Crystal & Symmetry & Method & Result \\
\hline
LaIr3Pd2 & P6/mmm & DFT-r2SCAN & reflectance dip wavelength 400 nm; minimum reflectance of the dip 53 % \\
B2Ir2Y & Fddd & DFT-r2SCAN & product of resistivity and electron mean free path along the least favourable axis 22.4 ×10⁻¹⁶ Ω m² \\
Ga2In2Zn & P4/mbm & DFT-r2SCAN & CIE 1976 lightness 95; CIELAB red-green coordinate a* 0.00; CIE 1976 b* coordinate 0.00; CIELAB chroma C* 0.00 \\
Cs2LiNp3O12 & R-3m & DFT-r2SCAN & average volume per atom 17.4 A^3/atom \\